Simulation summary

When a 2D form of Pt3TeSSe4 is calculated with rev-vdW-DF2, the mixing energy relative to isostructural Pt3S2Se4 and Pt3Te2Se4 sheets is 13.30 meV per atom.